DFT results

- K2OsO2Br2Cl2 [Fmmm]: DFT (LDA) formation energy -1.43 eV/atom
- Ba2LuPO6 [Fm-3m]: HISS+SOC computed band gap 7.17 eV
- Nb3VFe4Sb4 [P-43m]: PET-OMat-S (machine-learned potential) volume 17.4 Å³/atom
- Mg3ZnSTe3 [R3m]: B3LYP computed smallest direct gap 2.797 eV
- Sr2SeS [P4/mmm]: OFR2 volume 28.3 Å³/atom
- Au2ZnSnSTe3 [Cm]: AM05 density of states within about 0.2 eV of the Fermi level 0.165 states/eV per atom
- MnPtNi4 [Cmmm]: WC net magnetic moment 1.01 μB/atom
- HfTiSi [P-62m]: r2SCAN+SOC volume 17.1 Å³/atom
- LiHg2AlSe4 [I-4], +1% biaxial strain parallel to (110): PET-MAD-S 1.6+D3(BJ) (machine-learned potential) volume 25.9 Å³/atom
- GeSeTe [C2/m]: r2SCAN+rVV10 volume 25.8 Å³/atom
- Co2RhNi3Mg6 [Immm], -2% biaxial strain in the (001) plane: r2SCAN+SOC density of states within about 0.4 eV of the Fermi level 0.616 states/eV per atom, energy relative to the unstrained cell 8.394 meV/atom, mean in-plane stress, positive in tension -5.137 GPa
- TaW2MoAs4 [Amm2]: DFT (LDA) formation energy -0.22 eV/atom
- Ta2BeNb3 [R-3m]: hybrid DFT (HSE06) volume 16.8 Å³/atom
- InB3P2As2 [Amm2]: DFT (LDA) volume 15.6 Å³/atom
- Ta2O5 (tantala) [Cmmm], pressure: 3 GPa: PET-OMAD-S (machine-learned potential) bulk modulus 235 GPa
- BaMgC2O6 [R-3]: DFT (LDA) (remark: doubtful) hole mass (harmonic mean over directions) 2.684 m_e
- TaF4 (tantalum tetrafluoride) [I4/mmm]: HSE06+D3(BJ) density of states within about 0.2 eV of the Fermi level 0.244 states/eV per atom
- Sr2AlNbO6 [Fm-3m]: hybrid DFT (HSE06) computed band gap 4.61 eV
- Hg6SeTe5 [Pmm2]: DFT (r2SCAN) (remark: metallic, and in good metals electrons carry most of the heat; the lattice part leaves out scattering by electrons, so may be too high) lowest optical phonon at the zone centre (negative if imaginary) 13.47 cm⁻¹, mean lattice thermal conductivity at 300 K 0.587 W/(m K), mean lattice thermal conductivity at 300 K with a single isotope of each element 0.588 W/(m K)
- LaScTa2O8 [C2]: hybrid DFT (HSE06) computed band gap 5.34 eV
- MgHgS2 [P-4m2]: DFT (LDA) formation energy -0.90 eV/atom
- CsTlCu2BrCl3 [P1]: DFT (r2SCAN) mean distance from Br to its nearest neighbour 2.251 Å
- Ba3Be3AsP2H3 [R3]: DFT (PBEsol) longitudinal speed of sound in a polycrystal 5.149 km/s, transverse speed of sound in a polycrystal 3.163 km/s, elastic Debye temperature 404.1 K
- Be2Zn2TeSe3 [C2]: PBEsol+D3 hole mass (harmonic mean over directions) 0.288 m_e